Simulation summary

| Crystal | Space group | Case | Method | Remark | Result |
|---|---|---|---|---|---|
| rutile tin dioxide | P4$_2$/mnm, tetragonal | Zn at the Sn position, charge 0, spin 1, about C2v symmetry, nucleus: Sn with 6 O at 1.99 to 2.16 Å, 2.16 Å from the atom with the most spin, mean of 2 alike | DD-PBE0 on HSE06 geometries | a lower, rearranged state exists; the isotropic part lacks core polarization | ¹¹⁹Sn isotropic hyperfine parameter 62.1 MHz; anisotropic ¹¹⁹Sn hyperfine coupling constant b (A∥ = a + 2b) 3.13 MHz |
| Si(100)-2×1 saturated with coadsorbed OH and H (one pair per dimer, all OH on one side of the row) | - | reaction O-H* + O-GaMe2* → (O)2GaMe* + CH4 (later ligand exchange; following O-H* + GaMe3 → O-GaMe2* + CH4; the grafted Ga is bonded to one O and one OH of the surface), 1.18 nm² cell | HSE06-D3(BJ)//r²SCAN+rVV10 with a CCSD(T) cluster correction | not checked against measurements | reaction energy ΔE with the products at infinite separation -0.15 eV; reaction energy to the bound products, pre-desorption -0.33 eV; energy of desorption of the volatile reaction product 0.19 eV |
| cobalt disilicide (CoSi$_2$) | Fm$\bar{3}$m, cubic | cleavage fracture on a (111) plane decorated with Ti_Co substitutional defects, fluorite-type structure, 2.05 Ti per nm² or 1 per 4 primitive cells of the plane, neutral cell, cut between atomic planes 1.53 Å apart, with Si outermost on both sides | r²SCAN+rVV10 on r²SCAN geometries | not checked against measurements | change in work of separation per Ti solute atom vs. the undoped crystal, without surface relaxation -0.70 eV; maximum traction under rigid separation (estimated at the r2SCAN peak-traction opening) 30.5 GPa; relative change in peak traction compared with the pure crystal, estimated at the r2SCAN peak opening -4.1 % |
| hexagonal lanthanum oxide | P$\bar{3}$m1, trigonal | Ge-N pair (Ge$_\text{La}$–N$_\text{O}$), charge +3, spin 1/2, on the O site with 4 La at a mean 2.39 Å, about C1 symmetry, nucleus: La with 7 O at 2.32 to 2.85 Å and 1 N at 2.86 Å, 2.86 Å from the atom with the most spin | DFT-HSE06 | the isotropic part lacks core polarization | isotropic HFCC for lanthanum-139 -15.7 MHz; anisotropic ¹³⁹La hyperfine coupling constant b (A∥ = a + 2b) 3.28 MHz |
| amorphous In-Zn oxide (In:Zn = 2:1) | - | O atom (neighbours Zn at 1.90 Å (which has 5 O), In at 2.09 Å (5 O), In at 2.13 Å (6 O), In at 2.25 Å (6 O)), defect-free, quenched sample 6 | HSE06 ΔSCF on r²SCAN geometries | not checked against measurements; a learned potential made the glass | O 1s core-level shift (CLS) from the mean O binding energy in the pristine film -0.17 eV |
| HfZrO4 | Pc | F on O's site next to Ta on Hf's site, polar orthorhombic phase, Hf and Zr in alternate (001) planes, charge -1, spin 1/2, on the O site with 2 Hf and 2 Zr at a mean 2.19 Å, about C1 symmetry, nucleus: Ta with 6 O at 1.99 to 2.42 Å and 1 Zr at 2.91 Å, part of the defect and with the most spin | DD-PBE0 on HSE06 geometries | this charge is never the stable one | Voronoi atomic spin population ρ 0.563 electrons |
| unsupported monolayer graphene | - | one impact of a neutral 25 eV Cl atom, incident along the normal, on a line that passes 1.10 Å from C at the top and 1.11 Å from C at the top, slab at 0 K, at the moment of the greatest force on the projectile | PBEsol on r²SCAN geometries | not checked against measurements; one trajectory, not a mean | E$_{pot}$ − E$_{pot}$(slab at rest, projectile at ∞) 12.44 eV |
| gas-phase reaction SiH$_2$I$_2$ + H$_2$O$_2$ → SiH$_2$IOOH + HI | - | - | CCSD(T)//ωB97X-D3(BJ) | the same calculation in ωB97M-V missed its lab check on activation energies; part of the path wasn't followed, so the barrier may be higher; its basis overbinds saddles with such heavy atoms, so the barrier is probably too low | enthalpy barrier at 298 K with respect to the free reactants on the singlet potential energy surface 56.4 kJ/mol |
| hydroxylated monoclinic HfO2(-111), with 2.3 terminal OH and 2.3 bridging OH per nm² | - | band of the O-H stretch of hydrogen-bonded OH bonded to two Hf (the 2nd highest in wavenumber of 3 such; one mode per cell) at the reacting site after the step O-H* + TaCl5 → O-TaCl4* + HCl, 1.3 nm² cell | DFT-PBEsol | such values missed their lab check in r2SCAN+rVV10; the product may have lower forms | harmonic vibrational frequency 2829 cm⁻¹ |
| substitutional Fe on an Ga site near the amorphous Al$_2$O$_3$/amorphous InGa$_3$Zn$_2$O$_8$ interface | - | 0.4 Å into the amorphous InGa3Zn2O8 from interface 1, at a site bonded to 4 O | DFT-r2SCAN | one site in one model; includes a wider rearrangement of the stack; not converged with the cell's size; an unsure charge correction | defect effective U parameter centered on charge state +2 0.47 eV; defect effective U parameter centered on charge state +1 0.49 eV; defect effective U parameter centered on charge state 0 1.22 eV |
| CF2O adsorbed on Rh(100) | - | - | detailed balance with unit sticking on rev-vdW-DF2 | this method missed its lab check on binding energies; some starts fell apart, so it may be short-lived | log10 k$_{des}$ (s⁻¹) at 200 °C 9.5; log10 k$_{des}$ (s⁻¹) at 300 °C 10.8; log10 k$_{des}$ (s⁻¹) at 400 °C 11.7 |
| rock-salt MgO with 1 B for Mg and 1 N for O in 16 formula units | - | lowest arrangement found, stress-free, space group Cm, pseudocubic axes a ≤ b ≤ c, single domain at 0 K and fixed strain | r²SCAN+rVV10 with PBEsol's Born charges and ε∞ | this method missed its lab check; r2SCAN+rVV10 misses the rise in permittivity seen in real (Be,Mg)O films | smallest principal value of the zero-frequency dielectric tensor 9.39; intermediate principal value of the static permittivity tensor 9.85; static dielectric constant κ along the highest-permittivity principal axis 10.3 |